Relaxed structures from a DFT study of C on O's site next to Li on Ga's site in Ga2O3 (C2/m); on the Ga site with 6 O at a mean 2.00 Å and the O site with 4 Ga at a mean 2.01 Å

They can include metastable forms, forms that only their symmetry keeps from distorting, and reference structures, such as a clean host or a free molecule. Many lattices were held, and may come from another functional. Learned potentials proposed many of the starting structures, and made any amorphous part.

A supercell with the defect (1 C, 67 Ga, 1 Li and 101 O atoms, charge +1, net moment 1 μB), relaxed in HSE06:
170
Lattice="-3.3507 -4.5598 -11.2842 -1.3888 -12.1593 5.641 -10.8679 6.0797 -5.6454" pbc="T T T"
Ga -13.519 -1.487 -15.255
Ga -13.489 1.563 -15.23
O -13.064 -4.528 -13.523
O -13.059 -1.498 -13.483
O -13.055 1.583 -13.441
Ga -10.162 -3.042 -12.97
Ga -10.185 0.004 -12.949
O -9.189 -1.515 -12.671
Ga -13.37 -6.071 -12.401
Ga -13.408 -3.031 -12.343
Ga -13.402 0.001 -12.317
O -11.497 -6.089 -11.78
O -11.501 -3.038 -11.673
O -5.367 -4.538 -11.639
O -11.518 -0.003 -11.635
O -13.553 -7.594 -10.985
O -13.541 -4.567 -10.968
O -7.422 -6.067 -10.908
O -7.429 -3.031 -10.93
O -13.563 -1.535 -10.907
Ga -11.626 -7.629 -10.351
Ga -11.622 -4.55 -10.341
Ga -11.689 -10.641 -10.245
Ga -5.54 -6.048 -10.207
Ga -5.531 -3.013 -10.233
Ga -11.677 -1.553 -10.228
Ga -11.674 1.441 -10.2
O -9.727 -7.624 -9.975
O -9.722 -4.544 -9.975
O -3.622 -6.032 -9.891
O -9.767 -1.526 -9.917
O -9.78 1.51 -9.909
Ga -8.768 -9.13 -9.615
Ga -8.793 -6.084 -9.632
Ga -8.758 -3.034 -9.627
Ga -8.784 -0.007 -9.619
O -11.832 -6.092 -9.296
O -12.045 -12.154 -9.083
O -12.038 -9.104 -9.111
O -5.864 -4.52 -9.067
O -12.025 -3.081 -9.097
O -5.947 -1.525 -9.094
O -12.029 -0.053 -9.052
O -5.886 -7.558 -9.045
O -12.028 2.926 -8.993
O -8.354 -6.092 -7.85
O -8.339 -12.145 -7.826
O -8.353 -9.108 -7.835
O -8.349 -3.065 -7.846
O -8.333 -0.016 -7.848
Ga -11.645 -6.09 -7.472
C -13.658 -6.078 -7.423
Ga -5.435 -10.602 -7.271
Ga -11.603 -9.107 -7.326
Ga -5.438 -7.562 -7.271
Ga -5.417 -4.52 -7.29
Ga -11.594 -3.08 -7.315
Ga -5.475 -1.495 -7.325
Ga -11.565 -0.041 -7.282
Ga -5.414 -13.63 -7.229
Ga -11.546 2.998 -7.225
O -4.427 -12.113 -7.001
O -10.61 -10.622 -7.017
O -4.453 -9.083 -6.972
O -10.648 -7.569 -7.021
O -4.439 -6.045 -6.991
O -10.638 -4.617 -7.018
O -4.409 -2.986 -7.026
O -10.595 -1.568 -7.007
O -10.574 1.474 -6.981
O -10.6 4.557 -7.043
Ga -8.669 -13.67 -6.674
Ga -8.692 -10.622 -6.677
Ga -8.715 -7.593 -6.684
Ga -8.701 -4.583 -6.697
Ga -8.681 -1.542 -6.697
Ga -8.667 1.509 -6.697
Ga -2.571 -3.074 -6.514
O -6.776 -13.661 -5.982
O -6.79 -10.613 -5.995
O -12.93 -9.09 -5.988
O -6.785 -7.598 -5.982
O -6.777 -4.572 -6.014
O -6.803 -1.556 -6.016
O -6.801 1.541 -6.011
O -8.847 -12.146 -5.283
O -8.865 -9.093 -5.286
O -8.859 -6.088 -5.273
O -8.859 -3.079 -5.293
O -8.831 -0.011 -5.293
O -8.848 3.057 -5.286
O -2.702 -4.595 -5.226
O -2.678 -1.633 -5.171
Ga -6.972 -12.145 -4.575
Ga -6.94 -9.121 -4.595
Ga -6.945 -6.102 -4.59
Ga -6.955 -3.067 -4.621
Ga -6.934 -0.01 -4.631
Ga -6.964 3.044 -4.605
Ga -13.146 -7.753 -4.443
O -5.056 -12.156 -4.307
O -11.235 -7.603 -4.311
O -11.241 -4.564 -4.319
O -5.036 -3.08 -4.274
O -11.165 -1.498 -4.282
O -4.993 -0.012 -4.312
O -11.158 1.552 -4.26
O -4.981 -15.133 -4.197
O -4.994 -9.179 -4.178
O -5.02 -6.131 -4.235
Ga -3.992 -13.613 -4.026
Ga -3.998 -10.696 -4.03
Ga -10.199 -9.114 -3.994
Ga -10.234 -6.081 -4.013
Ga -10.212 -3.046 -4.025
Ga -10.167 0.025 -4.005
Ga -4.013 -7.643 -3.935
Ga -4.061 -4.6 -3.938
Ga -4.076 -1.562 -3.93
O -7.342 -10.614 -3.454
O -7.256 -1.532 -3.483
O -7.267 1.508 -3.458
O -7.271 -7.62 -3.423
O -7.274 -4.582 -3.445
O -3.342 -13.335 -2.265
O -3.343 -10.983 -2.266
O -9.753 -3.058 -2.26
O -9.759 -9.116 -2.218
O -9.77 -6.084 -2.24
O -3.568 -4.574 -2.179
O -3.554 -1.521 -2.181
O -3.562 1.528 -2.19
O -3.571 -7.662 -2.147
Ga -6.86 -10.651 -1.686
Ga -6.798 -7.624 -1.654
Ga -6.794 -4.575 -1.68
Ga -6.78 -1.528 -1.725
O -5.933 -12.153 -1.442
O -5.798 -9.162 -1.379
O -5.816 -6.098 -1.362
O -11.991 -4.553 -1.391
O -5.805 -3.052 -1.407
O -5.809 0.001 -1.422
Ga -10.064 -7.597 -1.057
Ga -10.064 -4.562 -1.081
Ga -3.912 -6.081 -1.026
Ga -3.912 -3.041 -1.016
Ga -3.919 0.008 -1.018
Ga -3.957 -9.087 -0.873
Li -4.44 -12.162 -0.467
O -8.165 -7.601 -0.382
O -8.159 -4.572 -0.408
O -2.06 -9.161 -0.344
O -2.035 -6.088 -0.337
O -2.029 -3.033 -0.317
O -10.224 -6.069 0.35
O -4.092 -7.571 0.42
O -4.071 -4.56 0.38
O -4.073 -10.53 0.469
Ga -2.196 -7.516 1.093
Ga -2.2 -4.516 1.087
Ga -2.284 -10.49 1.199
O -6.441 -9.103 1.369
O -6.431 -6.074 1.372
Ga -5.473 -10.618 1.706
Ga -5.46 -7.588 1.698
O -2.519 -12.16 2.131
O -2.544 -6.022 2.242
O -2.544 -9.005 2.288
Ga -2.097 -12.158 3.965
